- α-cristobalite SiO2(101) with 4.9 single silanols per nm², reaction O-W(NtBu)2(NMe2)* + H → O-W(NtBu)2* + HNMe2 (ligand's removal by a hydrogen atom; following O-H* + W(NtBu)2(NMe2)2 → O-W(NtBu)2(NMe2)* + HNMe2; the grafted W is bonded to one O of the surface), 1.63 nm² cell: r²SCAN+rVV10 pre-reaction HOMO level of the slab relative to E_vac -5.59 eV, energy of the slab's lowest unoccupied state relative to the vacuum level before reaction -1.38 eV, change in outward dipole moment per cell from the initial surface to the transition state 0.12 e Å
- H-terminated Ge(100)-(2×1) (one H per dimer atom), etch step (*Ge)2(*GeH)Ge(OH) + HF(g) → (*Ge)2GeF(OH) + *GeH2 (HF breaking the Ge-Ge dimer bond), 1.28 nm² cell: r²SCAN+rVV10 (remark: its k-points omit Γ, so the gap may be too wide) E_HOMO (slab, before reaction, vs. vacuum) -4.93 eV, slab LUMO energy vs. vacuum before the reaction step -3.55 eV
- amorphous Si2N2O surface with 1.7 NH2/nm², 3.4 OH/nm² and 3.4 NH/nm², etch step (*NH)2(*O)Si(OH) + HF(g) + NH3(g) → (*NH)2SiF(OH) + *OH + NH3(g) (HF breaking the Si-O back bond, with NH3 as the proton's relay), at the Si that starts bonded to O at 1.62, O at 1.66, N at 1.70 and N at 1.73 Å, whose 1.66 Å bond breaks, 1.18 nm² cell: r²SCAN+rVV10 (remark: its edge-sharing tetrahedra may be unusually reactive; one patch of a glass that a learned potential made; one site of one small amorphous model; the surface is metastable, as it has a lower form) slab HOMO energy vs. vacuum after reaction, with any gas-phase product removed -5.87 eV, E_LUMO − E_vac of the slab (after the step, any gaseous product desorbed) -1.41 eV, dipole moment change Δμ_z per cell (z pointing out of the surface, after minus before the step, any volatile product removed) -0.18 e Å
- hydroxylated monoclinic-phase HfO2(-111) at 2.3 terminal OH, 2.3 bridging OH and 2.3 H2O per nm², reaction O-H* + AlCl3 → O-AlCl2* + HCl (first ligand exchange), 1.31 nm² cell: r²SCAN+rVV10 pre-reaction HOMO level of the slab relative to E_vac -6.56 eV, energy of the slab's lowest unoccupied state relative to the vacuum level before reaction -1.74 eV
- β-Si3N4(0001) with respective NH2 and NH surface densities of 6.0 and 6.0 nm⁻², reaction N-H* + Ge(OEt)4 → N-Ge(OEt)3* + EtOH (first ligand exchange), 1.50 nm² cell: r²SCAN+rVV10 slab HOMO energy vs. vacuum after reaction (any gas-phase product removed) -4.26 eV, E_LUMO of the reacted slab vs. vacuum (any gas-phase product removed) -0.56 eV, reaction-induced change in the cell's outward surface dipole, with any gaseous byproduct removed, relative to the surface before the step -0.01 e Å
- otherwise adsorbate-free AlAs(110), reaction AsH3(g) + Cl* → AsH2* + HCl(g) (exchange with a surface group; the molecule's H atom bonds to the surface group's Cl atom, and the rest of the molecule stays on the surface) at a surface Al atom, a neighbouring As bears H, 1.36 nm² cell: r²SCAN+rVV10 (remark: its k-points omit Γ, so the gap may be too wide) pre-reaction HOMO level of the slab relative to E_vac -5.97 eV, energy of the slab's lowest unoccupied state relative to the vacuum level before reaction -4.06 eV, slab HOMO energy vs. vacuum after reaction (any gas-phase product removed) -5.71 eV, E_LUMO of the reacted slab vs. vacuum (any gas-phase product removed) -4.02 eV
- H-covered Si(111) with one adatom bound to each topmost Si, etch step (*Si)3Si(OH) + H2O(g) + NH3(g) → (*Si)2Si(OH)2 + *SiH + NH3(g) (H2O breaking the Si-Si back bond, with NH3 as the proton's relay), 1.15 nm² cell: r²SCAN+rVV10 (remark: its k-points omit Γ, so the gap may be too wide) E_HOMO (slab, before reaction, vs. vacuum) -4.98 eV, slab LUMO energy vs. vacuum before the reaction step -3.56 eV, slab HOMO energy vs. vacuum after reaction, with any gas-phase product removed -4.97 eV, E_LUMO − E_vac of the slab (after the step, any gaseous product desorbed) -3.49 eV
- (0001)-oriented 4H-SiC in which every outermost silicon atom carries one hydrogen atom, etch step (*C)3Si• + Br2(g) → (*C)3SiBr + Br(g) (the dangling bond taking Br from Br2), 0.98 nm² cell: r²SCAN+rVV10 (remark: on the hexagonally stacked one of this polytype's two terraces) E_HOMO (slab, before reaction, vs. vacuum) -5.37 eV, slab LUMO energy vs. vacuum before the reaction step -3.63 eV, slab HOMO energy vs. vacuum after reaction, with any gas-phase product removed -6.27 eV, E_LUMO − E_vac of the slab (after the step, any gaseous product desorbed) -3.45 eV
- clean GaP(110), etch step *GaBr2 + Br2(g) → *GaBr2-Br + Br (on 1 P), where Br is shared with Ga (Br2 splitting its Br-Br bond; once the site has reacted with 2 Br2), 1.25 nm² cell: r²SCAN+rVV10 (remark: its k-points omit Γ, so the gap may be too wide) E_HOMO (slab, before reaction, vs. vacuum) -6.23 eV, slab LUMO energy vs. vacuum before the reaction step -4.47 eV
- amorphous InGaZnO4 with 6.9 OH per nm², reaction OH* + H2O2 → OOH* + H2O (surface group's replacement), 1.16 nm² cell: r²SCAN+rVV10 (remark: one patch of a glass that a learned potential made) slab HOMO energy vs. vacuum after reaction (any gas-phase product removed) -5.55 eV, E_LUMO of the reacted slab vs. vacuum (any gas-phase product removed) -3.72 eV, reaction-induced change in the cell's outward surface dipole, with any gaseous byproduct removed, relative to the surface before the step 0.19 e Å
- bare (110) face of InP, reaction SbH3(g) → SbH2* + H* (dissociative adsorption; SbH2 goes to the In atom and H to the P atom) at two bonded surface atoms (bare In and bare P), 1.47 nm² cell: r²SCAN+rVV10 (remark: its k-points omit Γ, so the gap may be too wide) pre-reaction HOMO level of the slab relative to E_vac -5.61 eV, energy of the slab's lowest unoccupied state relative to the vacuum level before reaction -3.66 eV
- GaN(10-10), with one NH2 on each top Ga and one H on each top N, etch step *Ga + *NH + HF(g) + NH3(g) → *Ga-F + *NH-H + NH3(g) (HF splitting its H-F bond over Ga and NH, with NH3 as the proton's relay), 0.99 nm² cell: r²SCAN+rVV10 E_HOMO (slab, before reaction, vs. vacuum) -5.09 eV, slab LUMO energy vs. vacuum before the reaction step -2.53 eV